Task: estimate the rev-vdW-DF2 result for adsorbed N2 on the Ru/Si-terminated (110) surface of CsCl-type RuSi (remark: this method missed its lab check on binding energies).
Answer: adsorption free energy in the harmonic approximation at 200 °C and 10 Pa 0.56 eV, adsorption free energy in the harmonic approximation at 300 °C and 10 Pa 0.78 eV and adsorption free energy in the harmonic approximation at 400 °C and 10 Pa 1.00 eV

Task: estimate the r2SCAN meta-GGA result for a freestanding nanowire (growth direction [110], diameter 0.6 nm) of Mo (space group No. 229) (8 atoms per repeat, 300 K, current along the wire) (remark: not checked against measurements; magnetic here, unlike the bulk, perhaps spuriously; functionals differ widely on its moments; another spin state competes; the k-mesh may miscount a channel).
Answer: ballistic conductance G_b with E_F shifted by -0.2 eV 3.70 G₀, ballistic conductance G_b with E_F shifted by -0.1 eV 2.05 G₀, ballistic conductance G_b with E_F shifted by +0.1 eV 1.94 G₀ and ballistic conductance G_b with E_F shifted by +0.2 eV 2.78 G₀

Q: What does RPBE on rescaled rev-vdW-DF2 geometries give for substitutional C at the Zr site 4.6 Å below the Si-terminated ZrSi2(021) surface (axes c < a < b, C relaxes off the site) (remark: the same calculation in rev-vdW-DF2 missed its lab check on pure metals)?
A: The ΔE_f(C_Zr) vs. CH4(g) − 2 H2(g) and solid Zr is 6.65 eV.

Q: What does optB88-vdW//rev-vdW-DF2 give for Rh(acac)3(ad) → Rh(CH3C(O)CHC(CH2)O)(acac)2(ad) + H(ad) at the rhodium (211) surface (acac: acetylacetonate) (remark: the same calculation in rev-vdW-DF2 missed its lab check)?
A: The forward barrier E_a,fwd, referenced to the adsorbed reactant is 0.62 eV and the apparent activation energy relative to the gas-phase reactant is -2.36 eV.

Q: What does ωB97M-V/C-PCM//B3LYP-D4 give for Si–O bond cleavage in Si(OH)2F-OSi(OH)3 (SiO2 cluster model) by OH⁻ and N(CH3)4⁺ in aqueous solution (3 further explicit waters, etchant at 1 mol/L, its parts already together, associative path) (remark: this method missed its lab check; the change with temperature is unreliable)?
A: The decadic logarithm of the Eyring–Polanyi rate per bond in s⁻¹ at 80 °C with the pre-formed etchant complex at 1 mol dm⁻³ is 5.7.

Q: What does transition-state theory on r2SCAN+rVV10 give for the reaction C3H9Si* + H2O → C3H10OSi + H* at a full inhibitor layer of (dimethylamino)trimethylsilane (bound by SiMe3(NMe2) + H* → SiC3H9* + C2H7N; 2.5 per nm²) on a-HfO2 (6.7 OH/nm²) (1.19 nm² cell, gas at 10 Pa) (remark: this method missed its lab check on layers' densities and losses; a higher saddle may lie on the way; one patch of a glass that a learned potential made; with estimated vibrations)?
A: The log10 of net reaction events per site per second at 150 °C, disregarding competing reactions is -8.9, the log10 of net reaction events per site per second at 250 °C, disregarding competing reactions is -7.1, the log10 of net reaction events per site per second at 350 °C, disregarding competing reactions is -5.9 and the log10 of net reaction events per site per second at 450 °C, disregarding competing reactions is -5.0.

Task: estimate the one-shot HSE06 on r2SCAN+rVV10 orbitals and geometries result for a freestanding (112)-oriented tetragonal Hf0.5Zr0.5O2 (P42/nmc) thin film with a thickness of 8 cation layers (indexed on a 3.6 × 3.6 × 5.2 Å cell, Hf and Zr in alternate planes, with 3 NH3 taken up on each face per 37 Å² cell) (remark: not checked against measurements; it may have no barrier to the lower form; some molecules are loosely bound and turn easily; sensitive to the arrangement of H; only metastable; the k-mesh can miss a band edge).
Answer: electron affinity from the bulk CBM, averaged over both surfaces -0.17 eV

Q: What does PBEsol ΔSCF on r2SCAN+rVV10 geometries give for a surface O atom (bonded to 3 Zr, and to Hf of the adsorbate; 0.6 Å below the adsorbate-free surface's top heavy atom) beside the adsorbed product of the step Hf(NEtMe)4 → Hf(NEtMe)3* + NEtMe* on bare m-ZrO2(-111) surface (coverage 0.75 per nm²) (remark: its lab check passed, but had no case like this; the product may have lower forms)?
A: The O 1s core ionization energy (relative to the vacuum level of the surface with no adsorbate, calibrated using one experimental peak) is 535.71 eV and the O 1s core-level shift with respect to the substrate line is 0.37 eV.

Task: estimate the r2SCAN meta-GGA result for Al on Zr's site in amorphous Ni50Zr50 (mean over sites) (remark: this method missed its lab check; a learned potential made the glass; some hops differ from the host atom's; only 2 sites gave a value; sites were chosen for an easy hop of the host's atom).
Answer: vacancy-hop activation energy relative to Zr self-diffusion (migration barrier difference minus binding energy) 0.31 eV

Task: estimate the PBE0-D3(BJ)//ωB97X-D3(BJ) result for the gas-phase insertion RhCl3 + SiH2 → Rh(SiH2Cl)Cl2 (remark: the same calculation in ωB97M-V missed its lab check on activation energies; a ground state's spin is unsure).
Answer: singlet TS enthalpy at 298 K with respect to the isolated reactants (step 2 of 2) -414.6 kJ mol⁻¹

Task: estimate the ωB97M-V//ωB97X-D3(BJ) result for gaseous RuCl2(CO)⁺ (cation of: carbonyldichlororuthenium) (remark: a ground state's spin is unsure).
Answer: ground state multiplicity M 4

Q: What does r2SCAN ΔSCF on r2SCAN+rVV10 geometries give for a surface Ir atom (bonded to 9 Ir, and to Cl of the adsorbate; 1.2 Å below the adsorbate-free surface's top heavy atom; one of 3 alike) beside reacted Cl2 (split into 2 × Cl (on Ir)) on Ir(111)-(2×2) with 0.25 ML of O in fcc sites (coverage 0.98 per nm²) (remark: other products may be lower)?
A: The Ir 4f7/2 binding energy (referenced to the Fermi level, calibrated to one measured line) is 60.62 eV, the Ir 4f7/2 core-level shift with respect to the substrate line is -0.18 eV, the initial-state contribution to the Ir 4f7/2 core-level shift relative to the substrate peak is -0.20 eV and the final-state relaxation term in BE(Ir 4f7/2) − BE(substrate Ir 4f7/2) is 0.02 eV.

Q: What does ωB97M-V//ωB97X-D3(BJ) give for the unimolecular decomposition WOBr⁻ → Br⁻ + WO in vacuum (remark: not checked against measurements; a ground state's spin is unsure)?
A: The D(0 K) is 2.46 eV.

Task: estimate the r2SCAN+rVV10//rev-vdW-DF2 result for the reaction RhH(PF3)4* → RhH(PF3)3* + PF3* on Si-terminated MnP-type RhSi(011) (axes b < a < c) precovered with 5.1 I per nm² (1.58 nm² cell) (remark: the same calculation in rev-vdW-DF2 missed its lab check on clean surfaces' barriers; the layer rearranges into a higher form than its reference, and a lower one may exist; the search may have missed a lower arrangement of the layer; the clean surface was searched harder than the layer; it binds differently on the clean surface).
Answer: ΔΔE_TS (covered − clean, each vs. gas phase) 0.81 eV

Task: estimate the r2SCAN+rVV10//rev-vdW-DF2 result for Al(CH3) adlayer on the Cu(111) surface (0.9 nm² cell) (remark: not checked against measurements; lies above a mixture of thinner and denser layers in rev-vdW-DF2).
Answer: integral formation energy per adsorbate at 3.3 nm⁻², Al(s)/CH4(g)/H2(g) references -0.18 eV and integral formation energy per adsorbate at 11.1 nm⁻², Al(s)/CH4(g)/H2(g) references 0.34 eV

Task: estimate the PBEsol with a finer k-mesh on r2SCAN+rVV10 geometries result for a ferroelectric o-phase (Pca21) HfO2 (111) layer between two grounded N-terminated WN (0001) contacts (6 cation planes thick, NiAs-type WN strained to fit the film, abrupt single-domain model, polarization counted from cubic fluorite) (remark: the same calculation in r2SCAN+rVV10 missed its lab check; the electrode is strained by up to 5.0%; an electrode reconstructed; includes any change in the interface's bonding).
Answer: electron barrier change ΔΦ_n upon polarization switching (away from the electrode minus toward it) -0.83 eV

Q: What does B2GP-PLYP-D3(BJ)//ωB97X-D3(BJ) give for the gas-phase DEA reaction ZrH2F + e⁻ → ZrHF + H⁻ (remark: not checked against measurements)?
A: The thermochemical threshold E_th(0 K) is 2.61 eV.

Q: What does scalar-relativistic ωB97M-V give for a neutral V atom interacting with a neutral Se atom in vacuum (lowest electronic state found, classical scattering by the repulsive part of the potential, by centre-of-mass energy) (remark: not checked against measurements)?
A: The transport cross section at 100 eV is 3.86 Å², the transport cross section at 300 eV is 2.36 Å², the transport cross section at 1000 eV is 1.19 Å² and the transport cross section at 3000 eV is 0.593 Å².

Q: What does RPBE//rev-vdW-DF2 give for CH3N(CH3)CHCHN(CH3)CH3(ads) → CH3N(CH2)CHCHN(CH3)CH3(ads) + H(ads) on Ni-terminated δ-Ni2Si(100) (axes b < a < c) (remark: not checked against measurements)?
A: The ΔE_r (each adsorbed species calculated separately) is 0.15 eV.

Task: estimate the r2SCAN with spin–orbit coupling result for CdI2-type HfTe2 (r2SCAN structure) (remark: without dispersion, so weakly bound layers or chains may lie too far apart; it has a gap, or nearly one, in some functional, so may be no metal; the lattice has imaginary phonons at 295 K in one or more functionals).
Answer: (ρ₀λ)_a, constant mean free path 87.7 ×10⁻¹⁶ Ω m², ρλ along the c axis at constant λ 455 ×10⁻¹⁶ Ω m² and ratio λ/⟨σ⟩ of mean free path to direction-averaged conductivity (constant λ) 120 ×10⁻¹⁶ Ω m²

Q: What does transition-state theory with Eckart tunneling on r2SCAN-D4//ωB97X-D3(BJ) give for gas-phase SiH2Cl2 activation by Ru(CH2CHCH2)2 through oxidative addition to yield RuH(CH2CHCH2)2(SiHCl2) (remark: the same calculation in ωB97M-V missed its lab check on rates; in ωB97M-V at 300 °C it's limited by collisions, so only an upper bound; overstated, as the saddle lies below the reactants; may be far slower at low pressure)?
A: The base-10 logarithm of the limiting high-pressure rate constant k_∞ in cm³ molecule⁻¹ s⁻¹ at 100 °C is -9.6, the base-10 logarithm of the limiting high-pressure rate constant k_∞ in cm³ molecule⁻¹ s⁻¹ at 200 °C is -9.5, the base-10 logarithm of the limiting high-pressure rate constant k_∞ in cm³ molecule⁻¹ s⁻¹ at 300 °C is -9.5 and the base-10 logarithm of the limiting high-pressure rate constant k_∞ in cm³ molecule⁻¹ s⁻¹ at 400 °C is -9.4.

Task: estimate the r2SCAN+rVV10//rev-vdW-DF2 result for the formation of AlF2* and N(CH3)2* from Al(N(CH3)2)F2* on the RuAl(100) surface terminated by aluminum (remark: the same calculation in rev-vdW-DF2 missed its lab check).
Answer: forward barrier E_a,fwd, referenced to the adsorbed reactant 1.53 eV and apparent activation energy relative to the gas-phase reactant -1.71 eV

Q: What does B2GP-PLYP-D3(BJ)//ωB97X-D3(BJ) give for the gas-phase ion-pair formation e⁻ + YH(vinyl)2 → Y(vinyl)2⁺ + H⁻ + e⁻ (remark: not checked against measurements)?
A: The thermochemical threshold E_th(0 K) is 7.84 eV.

Q: What does DFT (PBEsol) give for the band of the rock of CH3 bonded to Ru and Si (mixed with the rock of CH3 bonded to Si; the 3rd highest in wavenumber of 3 such; 3 modes per cell) at the reacting site before the step Cl* + SiMe3* → SiMe3Cl (earlier: SiMe3Cl dissociates at its bond to Cl) on bare Ru(0001) surface (1.0 nm² cell) (remark: such values missed their lab check in r2SCAN+rVV10)?
A: The intensity-weighted band centre (harmonic) is 678 1/cm.